r2SCAN predicts that CsBaSb (P-62m, hexagonal) has a r2SCAN Boltzmann-transport lattice thermal conductivity κ_l along the best-conducting direction at 300 K of 0.67 W/m·K. r2SCAN gives AcTa₇O₁₉ (P1, triclinic) (temperature: 300) a r2SCAN Boltzmann-transport lattice thermal conductivity κ_l along the best-conducting direction at 300 K of 9.47 W/m·K, a κ_L (avg., isotopically pure, 300 K, r2SCAN-BTE) of 4.57 W/m·K, a four-phonon contribution to the total scattering rate of heat-carrying phonons at 300 K (BTE, r2SCAN) of 7.4 %, a mean free path above which phonons carry half of the heat at 300 K (Boltzmann transport, r²SCAN) of 15.6 nm, a lattice contribution to the thermal conductivity along a at 300 K (Boltzmann transport, r2SCAN functional) of 1.93 W/m·K and a phonon thermal conductivity along b at 300 K from r²SCAN Boltzmann transport calculations of 9.47 W/m·K. r2SCAN gives ordered Ga₀.₅Al₀.₅P (P-4m2, tetragonal) (temperature: 300, grain: 20) a r2SCAN Boltzmann-transport lattice thermal conductivity κ_l along the best-conducting direction at 300 K of 57.13 W/m·K, a κ_L (avg., isotopically pure, 300 K, r2SCAN-BTE) of 53.77 W/m·K, a four-phonon contribution to the total scattering rate of heat-carrying phonons at 300 K (BTE, r2SCAN) of 5.9 %, a mean free path above which phonons carry half of the heat at 300 K (Boltzmann transport, r²SCAN) of 305.2 nm, a lattice contribution to the thermal conductivity along a at 300 K (Boltzmann transport, r2SCAN functional) of 57.13 W/m·K and a phonon thermal conductivity along b at 300 K from r²SCAN Boltzmann transport calculations of 57.13 W/m·K. r²SCAN+rVV10 predicts that famatinite In₀.₂₅Ga₀.₇₅As (temperature: 300) has a r2SCAN Boltzmann-transport lattice thermal conductivity κ_l along the best-conducting direction at 300 K of 22.45 W/m·K, a κ_L (avg., isotopically pure, 300 K, r2SCAN-BTE) of 22.13 W/m·K, a four-phonon contribution to the total scattering rate of heat-carrying phonons at 300 K (BTE, r2SCAN) of 10.1 %, a mean free path above which phonons carry half of the heat at 300 K (Boltzmann transport, r²SCAN) of 253.4 nm, a lattice contribution to the thermal conductivity along a at 300 K (Boltzmann transport, r2SCAN functional) of 22.45 W/m·K and a phonon thermal conductivity along b at 300 K from r²SCAN Boltzmann transport calculations of 22.45 W/m·K.